Calculated properties

compound; symmetry; case; method; remark; electron effective mass [mₑ]
monoclinic La3O6Y; Cm, #8; -; DFT (PBE); -; 1.32
monoclinic AlB2In3N6; Cm, #8; external pressure of 10 GPa; SCAN; -; 0.26
Cs2TlLaCl6; Fm-3m; -; RPBE; -; 4.96
LiCaP; P-62m; +2% biaxial strain in the (0001) plane, other dimensions held; rSCAN; -; 0.39
MgSnGe2N4; Cm; -; r2SCAN meta-GGA; -; 0.61
trigonal LaO3Sc; P3m1, #156; -; DFT (PBE); -; 1.04
cubic O6Pb2TiZr; Fm-3m, #225; -; WC; doubtful; 0.71
tetragonal BaO6PbZr2; I-42m, #121; -; revTPSS; doubtful; 0.46
orthorhombic CuGaO4Si; I212121, #24; external pressure of 3 GPa; TPSS; -; 0.55
hexagonal CuLiS; P63/mmc, #194; +3% (0001) biaxial strain, out-of-plane dimension fixed; DFT (PBEsol); -; 0.11
K2TaNbO6; Pm; -; DFT (PBE); -; 0.47
monoclinic GeO4Si; C2, #5; +0.8% biaxial strain parallel to (001); DFT-LDA; -; 1.06
YSc2Al3N6; C2/m; +2% biaxial strain in the (001) plane; r2SCAN meta-GGA; -; 0.40
orthorhombic In2STe; Fmmm, #69; -; r2SCAN meta-GGA; doubtful: the gap is so narrow that the bands may be inverted; 0.55
trigonal Hf2S5SeZr; P3m1, #156; -0.75% biaxial strain parallel to (0001); r2SCAN+D3(BJ); -; 0.66
orthorhombic O5Ta2; Cmmm, #65; [100] axis strained uniaxially by -3%; DFT (PBE); doubtful; 0.57